Computed values

With PBEsol, we obtain for TiTaNb2Mo4 (R-3m) (on the lattice of TiTaW2Mo4) a DOS near E_F (about ±0.2 eV) of 0.846 states/eV per atom.